Simulation summary

Within HISS, a-InGaZnO₄ (cooled at 3 K/ps) with interstitial H (168-atom sample no. 5, Fermi level at the conduction band minimum, against ½H2) (remark: a learned potential made the glass; the activation energy is too high, to judge by measurements) is found to have a formation plus migration energy for long-range diffusion, from the lowest-energy site, charge state +1 of 0.73 eV.